{"formula": "MnPt3Sb8", "sg": "R-3", "xc": "r²SCAN", "remark": "not the ground state", "magnetic moment [μ_B/atom]": 0.25}
{"formula": "V2Ni3", "sg": "Cmcm", "case": "(001)-oriented surface, 4.1 Å thick", "xc": "r²SCAN", "magnetic moment [μ_B/atom]": 0.48}